Simulation summary

Calculations on the saddle-point configuration for an inward N hop at the Pt(111) surface (most weakly held atom of an adsorbed N layer, 10.6 atoms per nm² (5 per cell), remainder left on the surface, between the shallow (≤ 2.15 Å) and deeper (2.15–4.3 Å) minima, both lowest-energy sites) with rev-vdW-DF2 yield a maximum displacement d_max of any host atom in response to all N in the supercell of 1.11 Å and an E_strain of the host lattice (whole cell, due to all N atoms) of 2.80 eV. Calculations on Ru(101̄1) with subsurface interstitial B (areal boron concentration 1.5 nm⁻², lowest-energy configuration with the atom in the first 2.15 Å below the surface) with rev-vdW-DF2 (remark: a host atom moved far off its site) yield a largest shift in a host atom's position of 1.27 Å and an elastic strain energy stored in the host lattice of 1.94 eV. With rev-vdW-DF2, we obtain for the saddle point for H diffusing into ferromagnetic Co(0001) (10.5 H/nm² (5/cell), weakest-bound adatom, surface ↔ subsurface (≤ 2.15 Å deep), most stable site of each, rest on the surface) a maximum displacement d_max of any host atom in response to all H in the supercell of 0.14 Å and an E_strain of the host lattice (whole cell, due to all H atoms) of 0.26 eV. Calculations on Pd(111) with subsurface interstitial P (1.7 P/nm², most stable site at a depth of 2.15–4.3 Å) with rev-vdW-DF2 yield a largest shift in a host atom's position of 0.37 Å and an elastic strain energy stored in the host lattice of 1.49 eV.